Simulation summary

With r2SCAN, we obtain for Co6Ti5Sc [No. 71] a lattice constant a of 4.260 Å, a lattice constant b of 6.036 Å and a lattice constant c of 12.78 Å.
Calculations on O substituting for P in Zr5Pb3P [P63/mcm] (1 in 4) with r2SCAN yield a lattice constant a of 8.636 Å, a lattice constant c of 6.037 Å, a mean distance from the doped site to its 6 nearest neighbours of 2.442 Å and a change in volume per atom of -1.307 %.